| Formula | Case | Theory | Remark | Segregation energy at the most stable site, relative to a substitutional site in bulk CuAl2 (negative = favorable segregation) [eV] |
|---|---|---|---|---|
| sulfur substituting for aluminum at the Σ5 (310)[001] symmetric tilt grain boundary in θ-CuAl2 | areal solute density 1/0.91 nm⁻² | PBEsol | not checked against measurements | -1.05 |